Calculated properties

Q: What does r2SCAN meta-GGA give for Fe1 Hf5 Te3 in Pnma?
A: The magnetisation is 0.061 T and the spin polarisation at Fermi level is 9 %.

Q: What does r2SCAN+rVV10 give for Au1 Sc1 Sn1 Te3 in P2₁/m?
A: The energy above hull is 72 meV/atom, the cohesive energy is 3.81 eV/atom, the density is 7.40 g/cm³ and the formation energy with spin-orbit coupling is -0.627 eV/atom.

Q: What does r2SCAN shifted to the HSE06 gap give for Al1 Na1 O1 Se1 in Pmc2₁?
A: The refractive index at 589 nm (along a) is 2.04, the refractive index at 589 nm (along b) is 1.90 and the refractive index at 589 nm (along c) is 1.83.

Q: What does HSE06 hybrid DFT give for C₂₂H₁₈CuEr₂N₂O₁₈ in P1̄ (remark: 4f levels left out)?
A: The calculated band gap is 4.12 eV.

Task: estimate the r2SCAN meta-GGA result for Mo1 Rh9 Ti2 in P4/mmm.
Answer: colour CIELAB (L*) 86, colour CIELAB (a*) 1, colour CIELAB (b*) -4 and colour CIELAB (C*) 4

Q: What does r2SCAN meta-GGA give for Al6 Mn1 Ti1 in P4/mmm?
A: The magnetic moment is 0.00 μB/atom.

Task: estimate the r2SCAN meta-GGA result for Pd5 Ti3 in Cmmm.
Answer: magnetic moment 0.00 μB/atom

Task: estimate the r2SCAN shifted to the HSE06 gap+SOC result for In1 K2 Np1 O6 in Fm3̄m.
Answer: direct absorption at 589 nm 0.00 per μm and efficiency of an ideal solar cell 0.5 μm thick by direct absorption 9.4 %

Task: estimate the r2SCAN meta-GGA result for Au4 Cd1 K2 S4 in Ibam.
Answer: field gradient Vzz (S) 6.71 ×10²¹ V/m², field gradient's asymmetry (S) 0.69, quadrupole coupling size (S) 11.3 MHz and highest NQR line (S) 6.07 MHz

Q: What does r2SCAN meta-GGA give for K2 O6 P1 Sb1 in Pnma?
A: The elastic constant (C11) is 79.0 GPa, the elastic constant (C12) is 28.5 GPa, the elastic constant (C13) is 24.7 GPa, the elastic constant (C22) is 182 GPa, the elastic constant (C23) is 14.8 GPa and the elastic constant (C33) is 55.7 GPa.

Q: What does r2SCAN meta-GGA give for La2Sn in Pnma?
A: The permittivity at 633 nm (ε1) is -0.53 and the permittivity at 633 nm (ε2) is 20.

Task: estimate the r2SCAN+rVV10 result for K6 P4 Tc1 in P6₃mc.
Answer: resistivity times mean free path along worst axis 202 ×10⁻¹⁶ Ω m² and spin polarisation of current 100 %